compound, space group, system, method, remark, result
Hf₇Ca₂O₁₆, R3̄, temperature: 300, Boltzmann equation in the hybrid HSE06, -, "average κL at 300 K (HSE06, BTE) 4.42 W/m-K; LTC in the most thermally resistive direction at 300 K from the phonon Boltzmann equation at the HSE06 level 4.27 W/m-K; ratio of κL along the most conductive direction to that along the least conductive at 300 K (Boltzmann transport, HSE06) 1.05; average phonon linewidth-to-frequency ratio at 300 K from the Boltzmann transport equation with HSE06 2.82 %; proportion of lattice thermal conductivity due to interband phonon tunnelling at 300 K (Boltzmann transport, HSE06) 14.39 %"
α-mercury(I) molybdate, -, temperature: 300, Boltzmann equation in the hybrid HSE06+D3, -, "average κL at 300 K (HSE06, BTE) 1.96 W/m-K; LTC in the most thermally resistive direction at 300 K from the phonon Boltzmann equation at the HSE06 level 0.85 W/m-K; ratio of κL along the most conductive direction to that along the least conductive at 300 K (Boltzmann transport, HSE06) 4.21; average phonon linewidth-to-frequency ratio at 300 K from the Boltzmann transport equation with HSE06 3.41 %; proportion of lattice thermal conductivity due to interband phonon tunnelling at 300 K (Boltzmann transport, HSE06) 9.79 %"
HgAg₂GeTe₄, I4̄, temperature: 300, Boltzmann equation in the hybrid HSE06, -, "average κL at 300 K (HSE06, BTE) 0.769 W/m-K; LTC in the most thermally resistive direction at 300 K from the phonon Boltzmann equation at the HSE06 level 0.76 W/m-K; ratio of κL along the most conductive direction to that along the least conductive at 300 K (Boltzmann transport, HSE06) 1.01; average phonon linewidth-to-frequency ratio at 300 K from the Boltzmann transport equation with HSE06 5.79 %; proportion of lattice thermal conductivity due to interband phonon tunnelling at 300 K (Boltzmann transport, HSE06) 10.71 %"
AgCu2PS4, Pmn21, temperature: 300, Boltzmann equation in the hybrid HSE06, -, "average κL at 300 K (HSE06, BTE) 1.14 W/m-K; LTC in the most thermally resistive direction at 300 K from the phonon Boltzmann equation at the HSE06 level 1.07 W/m-K; ratio of κL along the most conductive direction to that along the least conductive at 300 K (Boltzmann transport, HSE06) 1.10; average phonon linewidth-to-frequency ratio at 300 K from the Boltzmann transport equation with HSE06 5.45 %"
BaZn2O3, Immm, temperature: 300, Boltzmann equation in the hybrid HSE06, -, "average κL at 300 K (HSE06, BTE) 3.85 W/m-K; LTC in the most thermally resistive direction at 300 K from the phonon Boltzmann equation at the HSE06 level 3.70 W/m-K; ratio of κL along the most conductive direction to that along the least conductive at 300 K (Boltzmann transport, HSE06) 1.10; average phonon linewidth-to-frequency ratio at 300 K from the Boltzmann transport equation with HSE06 5.07 %; proportion of lattice thermal conductivity due to interband phonon tunnelling at 300 K (Boltzmann transport, HSE06) 11.02 %"
Nb₂TiZnO₈, C2/c, "temperature: 300, grain: 20", Boltzmann equation in the hybrid HSE06, -, "average κL at 300 K (HSE06, BTE) 3.75 W/m-K; LTC in the most thermally resistive direction at 300 K from the phonon Boltzmann equation at the HSE06 level 2.62 W/m-K; ratio of κL along the most conductive direction to that along the least conductive at 300 K (Boltzmann transport, HSE06) 1.77; average phonon linewidth-to-frequency ratio at 300 K from the Boltzmann transport equation with HSE06 3.04 %; proportion of lattice thermal conductivity due to interband phonon tunnelling at 300 K (Boltzmann transport, HSE06) 19.52 %; average lattice thermal conductivity at 300 K for a grain size of 20 nm (HSE06) 2.22 W/m-K"
ReCrSrO₆, P312, temperature: 300, Boltzmann equation in the hybrid HSE06, without scattering by spins, "average κL at 300 K (HSE06, BTE) 4.62 W/m-K; LTC in the most thermally resistive direction at 300 K from the phonon Boltzmann equation at the HSE06 level 3.23 W/m-K; ratio of κL along the most conductive direction to that along the least conductive at 300 K (Boltzmann transport, HSE06) 1.64"
ordered Hg₀.₂₅Zn₀.₇₅O, Pmn2₁, temperature: 300, Boltzmann equation in the hybrid HSE06, -, "average κL at 300 K (HSE06, BTE) 5.90 W/m-K; LTC in the most thermally resistive direction at 300 K from the phonon Boltzmann equation at the HSE06 level 4.55 W/m-K; ratio of κL along the most conductive direction to that along the least conductive at 300 K (Boltzmann transport, HSE06) 1.57; average phonon linewidth-to-frequency ratio at 300 K from the Boltzmann transport equation with HSE06 1.74 %; proportion of lattice thermal conductivity due to interband phonon tunnelling at 300 K (Boltzmann transport, HSE06) 4.18 %"
ordered Mg₀.₅Zn₀.₅O, Pna2₁, temperature: 300, Boltzmann equation in the hybrid HSE06, -, "average κL at 300 K (HSE06, BTE) 27.53 W/m-K; LTC in the most thermally resistive direction at 300 K from the phonon Boltzmann equation at the HSE06 level 26.25 W/m-K; ratio of κL along the most conductive direction to that along the least conductive at 300 K (Boltzmann transport, HSE06) 1.13; average phonon linewidth-to-frequency ratio at 300 K from the Boltzmann transport equation with HSE06 0.82 %; proportion of lattice thermal conductivity due to interband phonon tunnelling at 300 K (Boltzmann transport, HSE06) 0.92 %"
bismuth disulfide (BiS₂), C2/m, temperature: 300, Boltzmann equation in the hybrid HSE06+D3, -, "average κL at 300 K (HSE06, BTE) 1.65 W/m-K; LTC in the most thermally resistive direction at 300 K from the phonon Boltzmann equation at the HSE06 level 0.97 W/m-K; ratio of κL along the most conductive direction to that along the least conductive at 300 K (Boltzmann transport, HSE06) 2.33; average phonon linewidth-to-frequency ratio at 300 K from the Boltzmann transport equation with HSE06 3.81 %; proportion of lattice thermal conductivity due to interband phonon tunnelling at 300 K (Boltzmann transport, HSE06) 12.37 %"
ZnMg₂S₃, Cmc2₁, temperature: 300, Boltzmann equation in the hybrid HSE06, -, "average κL at 300 K (HSE06, BTE) 14.17 W/m-K; HSE06 lattice thermal conductivity along the least conductive direction at 300 K 12.8 W/m-K; ratio of κL along the most conductive direction to that along the least conductive at 300 K (Boltzmann transport, HSE06) 1.24; average phonon linewidth-to-frequency ratio at 300 K from the Boltzmann transport equation with HSE06 0.90 %; proportion of lattice thermal conductivity due to interband phonon tunnelling at 300 K (Boltzmann transport, HSE06) 1.00 %"
ordered CdTe₀.₅Se₀.₅, R3m, temperature: 300, Boltzmann equation in the hybrid HSE06, -, "average κL at 300 K (HSE06, BTE) 5.22 W/m-K; LTC in the most thermally resistive direction at 300 K from the phonon Boltzmann equation at the HSE06 level 5.08 W/m-K; ratio of κL along the most conductive direction to that along the least conductive at 300 K (Boltzmann transport, HSE06) 1.04; average phonon linewidth-to-frequency ratio at 300 K from the Boltzmann transport equation with HSE06 2.68 %"